Computed values

## trigonal NiAgCu<sub>2</sub>Al<sub>6</sub> (space group P3m1)
DFT-HSE06 results
theoretical E<sub>gap</sub>: 0.00 eV

## rhombohedral SrLu<sub>2</sub>HfO<sub>6</sub> (space group R-3), (0001)-plane biaxial strain: +1%
DFT-r2SCAN results
theoretical E<sub>gap</sub>: 4.36 eV